Calculated properties

amorphous SiO2 with 4.1 OH per nm², band of the antisymmetric C-H stretch of CH3 bonded to N (the 2nd highest in wavenumber of 3 such; 2 modes per cell) at the reacting site before the step O-H* + (O)2Hf(NEtMe)2* → (O)3Hf(NEtMe)* + HNEtMe (earlier: Hf(NEtMe)4 binds at O-H and loses NEtMe as HNEtMe, then the grafted group loses NEtMe as HNEtMe to another O-H), 1.5 nm² cell by rev-vdW-DF2 (remark: such values missed their lab check in r2SCAN+rVV10; one small patch, and a learned potential made the glass) -> harmonic wavenumber (intensity-weighted mean) 2964 cm-1